At the r2SCAN on r2SCAN+rVV10 geometries level, an F atom (in F3S, which has no bond to the surface; bonded to S; one of 3 alike) of reacted SF6 (split into F3S (with no bond to the surface) and 3 × F (on Cu)) on adsorbate-free Cu(100) (coverage 0.99 per nm²) (remark: other products may be lower; a charge-transfer final state, so the main line may lie higher) shows a Bader charge on F in the core-hole state, including the charge of the hole of 0.01 e and an adsorbate Bader electron gain in the core-hole state (overstates charge transfer) of 0.68. At the DFT (r2SCAN) level, an In atom (bonded to 6 O; 3.00 Å from the defect) at interstitial H (charge +1; as a hydroxyl; nearest metals Ga at 2.5 Å, Ga at 2.5 Å, Zn at 2.9 Å, In at 3.0 Å and In at 3.9 Å) in a-InGaZnO (In:Ga:Zn = 1:2:1) (remark: not checked against measurements; a learned potential made the glass; without the cell's charged background, about 0.2 eV higher per unit of positive charge; with the core hole its sign may differ) shows an initial-state In 1s core-level binding energy shift relative to the In average in the defect-free film of 0.15 eV and a defect-induced initial-state shift in the In 1s binding energy of the same atom of 0.12 eV. At the r2SCAN+rVV10 level, N impurity at the coincidence-matched Mo(110)/bilayer-graphene heterointerface (one solute atom per 1.12 nm², matched at 16:22 surface cells, rotated by 6.2°, graphene strained by -0.1% and -2.6%) (remark: not checked against measurements; an idealized interface, with no sites tried inside the graphene; may not be fully relaxed) shows a free-surface segregation energy from an interstitial site in bulk Mo (negative if bound), solute on the Mo fracture surface of -2.52 eV. At the r2SCAN on HSE06 geometries level, the Mg$_\text{In}$-V$_\text{P}$ complex in InP (charge +1, spin 1/2, about C3v symmetry, nucleus: In with 4 P at 2.55 to 2.59 Å, 4.02 Å from the atom with the most spin, mean of 6 alike) (remark: this charge is never the stable one) shows a spin-up minus spin-down electron count in the atom's Voronoi cell of 0.006 electrons. At the HSE06 on r2SCAN geometries level, an O atom (bonded to 2 Ga and 1 Zn; 2.65 Å from the defect) at an O vacancy (charge +2; the missing O was bonded to 1 In, 2 Ga and 1 Zn; nearest metals Zn at 2.2 Å, Ga at 2.3 Å, Ga at 2.3 Å, In at 2.5 Å and Ga at 3.3 Å) in a-InGaZnO (In:Ga:Zn = 2:3:1) (remark: such values missed their lab check; a learned potential made the glass; includes a lasting rearrangement of the glass) shows a ¹⁷O quadrupole coupling constant (C_Q) of 5.34 MHz. At the ωB97X-D3(BJ) level, the gas-phase protolysis Ta(CH3O)Br4 + CH3OH → Ta(CH3O)2Br3 + HBr shows a Ta-O distance (new bond, first product) of 1.86 Å, a first-product Mayer bond order for the newly created Ta–O bond of 1.23, a Hirshfeld atomic charge of tantalum in product 1 of 0.62 e, a distance between the newly bonded H and Br atoms in the second product of 1.42 Å and a Mayer bond order of the second product's new hydrogen–bromine bond of 0.99. According to rev-vdW-DF2, the reaction MoH2Cp2* → MoH2(Cp)* + (Cp)* on Si-terminated tetragonal MoSi2(112) precovered with 19.4 Mo per nm² (1.65 nm² cell) (remark: this method missed its lab check on clean surfaces' barriers; an adsorbate's ring lies on the surface, and has nearly left its metal; an adsorbed state may be short-lived; the surface itself rearranges; DFT didn't follow the whole path) has a reaction barrier measured from the adsorbed reactant of 0.44 eV. According to B2GP-PLYP-D3(BJ)//ωB97X-D3(BJ), the gas-phase dissociative electron attachment e⁻ + VO(OEt)3 → V(OEt)3⁻ + O (remark: not checked against measurements) has a thermochemical threshold at 0 K of 6.29 eV. At the r2SCAN with half a core hole level, an O atom (neighbours Zn at 1.96 Å (which has 4 O), Zn at 2.01 Å (4 O), Zn at 2.03 Å (4 O), In at 2.14 Å (5 O)) in amorphous In-Zn-O with In:Zn = 1:3 (defect-free, quenched sample 7, 1 eV broadening, energy scale calibrated to ZnO's measured peak) (remark: such values missed their lab check; a learned potential made the glass) shows a X-ray absorption onset E$_{onset}$ at the O K edge (0.25 Mb criterion) of 531.83 eV, an intensity-weighted mean energy of the O K-edge absorption (528–548 eV) of 538.76 eV, an oxygen K-edge absorption peak energy (1st of 3 peaks) of 534.6 eV, an O K-edge XAS peak position (peak 2 of 3) of 536.7 eV and a position of the 3rd of 3 oxygen K-edge X-ray absorption peaks of 545.4 eV. At the RPBE//r2SCAN+rVV10 level, the reaction Ca* + 2 HCl(g) + TMEDA(g) → Ca vacancy holding 2 H + CaCl2(TMEDA)(g) (TMEDA = tetramethylethylenediamine) at a top Ca atom (originally bonded to 5 O) on clean CaO(100) (1.37 nm² cell) (remark: not checked against measurements) shows a total reaction energy per atom removed of -1.76 eV. At the r2SCAN+rVV10 level, a free-standing (101) film of 6 cation layers cut from tetragonal (P42/nmc) HfO2 (indexed on a 3.6 × 3.6 × 5.2 Å cell, with 2 H2O taken up on each face, doped with 1 Si for Hf per 45 Å² cell, dopants in the second cation layer at the face with the lower vacuum level before doping) (remark: this method missed its lab check) shows a dopant segregation energy referenced to the film's central layers (negative when segregation is favoured) of -0.427 eV per Si. According to DFT (PBEsol), layered hexagonal GaN alloyed with Mg and Ge (25% and 25% of the cation sublattice, respectively), flat layers imposed (stress-free, one quasi-random Ga24Mg12Ge12N48 cell) (remark: not checked against measurements) has a unit-cell parameter a of 3.376 Å and a unit-cell dimension along the c axis of 4.528 Å. At the PBEsol on HSE06 geometries level, Ag on Zr's site in monoclinic ZrO2 (space group P21/c) (charge -2, spin 1/2, about C1 symmetry) shows a net spin magnetization summed over all Ag sites of 0.44 electrons, a net spin magnetization summed over all O sites of 0.53 electrons and a net spin magnetization summed over all Zr sites of 0.03 electrons. At the LC-ωPBE-D3(BJ)/SMD//B3LYP-D4 level, OH⁻-induced splitting of SiH$_{2}$F-GeH$_{3}$ (SiGe model cluster) at its Si–Ge bond under aqueous conditions (3 further explicit waters, etchant at 1 mol/L, associative path) (remark: this method missed its lab check; the change with temperature is unreliable; rough, as its top isn't a saddle; ωB97M-V's barriers for Ge and SiGe are far above those from measured etch rates) shows a log10 of the pseudo-first-order Eyring rate constant per bond in s⁻¹ at 80 °C and 1 mol/L etchant of 6.8. At the DFT (r2SCAN) level, a Zn atom (bonded to 4 O; 3.45 Å from the defect) at an O vacancy with one H 2.6 Å away (charge -1; as H on metal; the missing O was bonded to 3 Ga; the metals nearest to the vacant site are Ga at 1.4 Å, Ga at 1.6 Å, Ga at 2.2 Å, Ga at 3.4 Å and Zn at 3.4 Å) in amorphous Ga-Zn-O with Ga:Zn = 2:1 (remark: not checked against measurements; a learned potential made the glass; metals trap two of the electrons; without the cell's charged background, about 0.2 eV higher per unit of positive charge; with the core hole its sign may differ) shows an initial-state Zn 1s core-level binding energy shift relative to the Zn average in the defect-free film of -0.28 eV and a defect-induced initial-state shift in the Zn 1s binding energy of the same atom of -0.36 eV. According to r2SCAN ΔSCF, vanadium incorporated on the Si sublattice neighboring a F interstitial in 4H-SiC (4H polytype, charge +2, on the Si site with 4 C at 1.88 to 1.89 Å, atom: C with 1 F at 1.46 Å and 3 Si at 1.87 Å, 1.5 Å from the defect) (remark: such values missed their lab check) has a C 1s binding energy shift with respect to the corresponding site in the pristine bulk of 2.85 eV, a C 1s XPS chemical shift vs. the mean of all carbon sites in the defect-free crystal of 2.87 eV, a C 1s BE shift due to initial-state effects, relative to the same lattice site in the pristine bulk of 2.49 eV and a core-hole screening component of the carbon 1s XPS chemical shift vs. the same crystallographic site in the defect-free crystal of 0.36 eV. According to DFT (r2SCAN), an extra Ir atom in amorphous AlN (charge 0, mean over cells' lowest sites) (remark: a learned potential made the glass) has a q$_{Bader}$(Ir) of -0.83 e and a total spin moment M$_{tot}$ of 1 Bohr magnetons. According to DFT (r2SCAN), an O atom (bonded to 3 In; 2.78 Å from the defect) at an O vacancy holding two H (charge 0; as two H on metals; the missing O was bonded to 4 In; nearest metals In at 2.1 Å, In at 2.2 Å, In at 2.3 Å, In at 2.4 Å and Ga at 3.2 Å) in a-InGaZnO (In:Ga:Zn = 4:1:1) (remark: not checked against measurements; a learned potential made the glass; with the core hole its sign may differ) has an initial-state O 1s core-level binding energy shift relative to the O average in the defect-free film of -0.41 eV and a defect-induced initial-state shift in the O 1s binding energy of the same atom of 0.28 eV. According to PBEsol on HSE06 geometries, an Ir$_\text{Ti}$ center in tetragonal SrTiO$_{3}$ (charge 0, spin 1/2, about C1 symmetry, nucleus: O with 2 Ti at 1.88 to 2.03 Å and 2 Sr at 2.67 to 2.69 Å, 4.44 Å from the atom with the most spin) (remark: some of the distortion may be the host's own) has a ¹⁷O A$_{iso}$ of -0.70 MHz, a ¹⁷O anisotropic hfi parameter (A∥ − a)/2 of -2.03 MHz, a ¹⁷O quadrupolar coupling constant C$_{Q}$ of -0.42 MHz and a spin-up minus spin-down electron count in the atom's Voronoi cell of 0.013 electrons. According to HISS, a dangling bond on a Si atom bonded to three N, with O added, near the interface of Si$_{3}$N$_{4}$ on the polar orientations of GaN (1.0 Å into the amorphous Si3N4 from interface 2, the N face, (000-1), of GaN against Si3N4) (remark: one site in one model; a metastable level in HSE06; a lower structure may be missing; the passivant also bonds to other atoms; its rebonding leaves an atom further out short of a bond; the same calculation in HSE06 missed its lab check) has a thermodynamic charge-state transition energy (+1/0) from the valence band top of GaN of 3.42 eV. According to DFT (r2SCAN), Cu solute at the Σ5(310)[001] STGB in bcc W (substituting on the most compressed W site, one solute atom per 0.79 nm²) (remark: this method missed its lab check) has an E$_{seg}$ vs. substitutional solute in bulk W (E$_{seg}$ < 0: segregation favored) of 0.01 eV. According to transition-state theory on r2SCAN+rVV10, the reaction N-SiH2Cl* + N → N-SiHCl* + NH (hydrogen abstraction by a radical; following N-H* + SiH2Cl2 → N-SiH2Cl* + HCl; the grafted Si is bonded to one NH of the surface) on β-Si$_{3}$N$_{4}$(0001) slab with 6.0 NH$_{2}$ and 6.0 NH surface sites per nm² (1.50 nm² cell) (remark: not checked against measurements) has a log10 of the gas-surface reaction rate per available site (s⁻¹) at a reactant partial pressure of 1 Torr and 100 °C of 1.7, a log10 of the gas-surface reaction rate per available site (s⁻¹) at a reactant partial pressure of 1 Torr and 200 °C of 2.4, a log10 of the gas-surface reaction rate per available site (s⁻¹) at a reactant partial pressure of 1 Torr and 300 °C of 2.8, a log10 of the gas-surface reaction rate per available site (s⁻¹) at a reactant partial pressure of 1 Torr and 400 °C of 3.1 and a log10(k/s⁻¹) from the adsorbed state at 100 °C of 8.1. According to HSE06-D3(BJ)//r2SCAN+rVV10, the reaction Cu(Me2amd)* + Cl* + H(Me2amd)(g) → Cu(Me2amd)2* + HCl(g) (Me2amd = N,N'-dimethylacetamidinate) at a top Cu atom (originally bonded to 4 Cl) on CuCl$_{2}$ surface with (001) orientation (1.67 nm² cell) (remark: not checked against measurements; a ligand is more a radical than an anion; a lower magnetic state may exist; a state is an ion pair, not a neutral adsorbed molecule; a state may be metastable; an electron also moves, which the equation doesn't show; its electronic state is in doubt) has a ligand-uptake reaction energy of 1.08 eV. At the rev-vdW-DF2 level, SiH$_{2}$I$_{2}$* scission to SiHI$_{2}$* + H* on Si-terminated RhSi (011) (MnP structure type, axis convention b < a < c) precovered by 8.2 I nm⁻² (1.58 nm² cell) (remark: not checked against measurements; the layer rearranges into a higher form than its reference, and a lower one may exist) shows a Δ$_{r}$E for separately adsorbed species of 1.01 eV. At the transition-state theory on r2SCAN+rVV10 level, the reaction CH3* → CH2* + H* (decomposition of an adsorbed fragment; the group's H moves to a surface Ge atom that is three or more bonds from its site) at the two atoms of one dimer (Ge-CH3 and Ge-H) on otherwise unpassivated Ge(001)-(2×1) (2.56 nm² cell) (remark: this method missed its lab check on barriers; a lower path may exist; may be too high, as neighbouring dimers tilt alike at a saddle) shows a log10 of the rate coefficient for crossing the barrier, in s⁻¹, at 300 °C of -11.3, a log10 of the rate coefficient for crossing the barrier, in s⁻¹, at 400 °C of -7.7 and a log10 of the rate coefficient for crossing the barrier, in s⁻¹, at 500 °C of -5.0. According to RPBE//rev-vdW-DF2, an adlayer of Cp on Si/Ti-terminated C54-TiSi2(131) (axes a < b < c) (1.84 nm² cell) (remark: not checked against measurements) has an average formation energy per adsorbate at a coverage of 3.8 nm⁻², relative to gas-phase CH$_{4}$ and H$_{2}$ of 6.67 eV and an average formation energy per adsorbate at a coverage of 4.3 nm⁻², relative to gas-phase CH$_{4}$ and H$_{2}$ of 6.97 eV. At the r2SCAN ΔSCF on r2SCAN+rVV10 geometries level, a C atom (bonded to 4 C) of intact adsorbed dicobalt hexacarbonyl tert-butylacetylene on OH-terminated m-HfO$_{2}$($\bar{1}$11) (terminal OH: 2.3 nm⁻², bridging OH: 2.3 nm⁻²) (coverage 0.76 per nm²) (remark: not checked against measurements) shows an initial-state part of the C 1s shift (relative to C bonded to 4 C in gaseous CCTBA) of 0.62 eV. According to r2SCAN+rVV10//rev-vdW-DF2, the reaction MoF2* → MoF* + F* on Si-terminated Mo5Si3(110) (remark: the same calculation in rev-vdW-DF2 missed its lab check; no saddle, as the path falls straight to the products) has a peak energy of the proposed reaction pathway with respect to the adsorbed reactant of 0.03 eV. According to r2SCAN+rVV10, a surface Ta atom (bonded to 10 Ta, and to F of the adsorbate; 0.1 Å above the adsorbate-free surface's top heavy atom; one of 6 alike) beside reacted WF6 (split into F4W (on Ta) and 2 × F (on Ta)) on adsorbate-free Ta(110) (coverage 0.81 per nm²) (remark: other products may be lower) has a shortest Ta–Ta bond of 2.79 Å, a longest Ta-Ta bond distance of 3.30 Å and a Ta–F(ads) bond length of 2.29 Å. According to hybrid DFT (HSE06), C substituting for Si close to the interface between SiO$_{2}$ and 4H-SiC(11$\bar{2}$0) (2.0 Å into the amorphous SiO2 from interface 2, at a site bonded to 1 C + 3 O) (remark: one site in one model; its depth differs with its charge; this method missed its lab check) has a C$\bar{1}$3 A$_{iso}$ for the atom with the most unpaired spin in the -1 charge state of 214.7 MHz. According to r2SCAN+rVV10, polar orthorhombic (Pca21) ZrO2 with V on 6.25% of the cation sites and N on 3.12% of the anion sites (stress-free, one quasi-random Zr30V2O62N2 cell, uniform polarization reversal with the polar and spacer layers swapping roles) (remark: this method missed its lab check; real films switch at far lower fields) has a theoretical intrinsic coercivity from the steepest slope of the polarization-reversal path, forward of 8.0 MV/cm and an intrinsic coercive field from the maximum slope of the switching path, backward of 3.8 MV/cm. According to r2SCAN on HSE06 geometries, the Li$_\text{Ga}$-S$_\text{O}$ complex in beta-Ga$_{2}$O$_{3}$ (space group C2/m) (charge -1, spin 1/2, on the Ga site with 4 O at a mean 1.84 Å and the O site with 3 Ga at a mean 1.91 Å, about Cs symmetry, nucleus: O with 4 Ga at 1.87 to 2.09 Å, 3.03 Å from the atom with the most spin, mean of 2 alike) (remark: this charge is never the stable one) has a ¹⁷O quadrupolar coupling constant C$_{Q}$ of -2.48 MHz and a spin-up minus spin-down electron count in the atom's Voronoi cell of 0.025 electrons.